DFT results

Crystal; System; Functional; Remark; Interatomic distance between bonded Ru and O atoms [angstrom]; Smallest bonded Ru–Ru distance [angstrom]; Largest bond length d(Ru–Ru) [angstrom]; Ru(surface)-Zn(adsorbate) bond distance [angstrom]
Ru(0001)-p(2×2)-O (θ = 1/4, hcp sites); "surface Ru atom (bonded to O and 9 Ru, and to Zn of the adsorbate; 1.2 Å below the adsorbate-free surface's top heavy atom) beside intact adsorbed ZnEt2, adsorbed at a surface density of 0.57 × 10¹⁴ per cm²"; r2SCAN+rVV10; at best metastable, as a reacted form is lower; 2.03; 2.54; 2.86; 2.95